First-principles data

Ga4PAs2Sb (I-4) (-3% uniaxial strain along [110]) was studied in DFT (PBEsol), where its energy relative to the unstrained cell equals 7.516 meV/atom and its uniaxial stress, positive in tension equals -3.494 GPa.